DFT results

At the the relaxation of a second structure type (r²SCAN+rVV10) level, hexagonal TeZn [P63mc] shows a calculated change of the functional's gap to the rock-salt form of -1.88 eV and a change of volume to the rock-salt form of -17.8 %.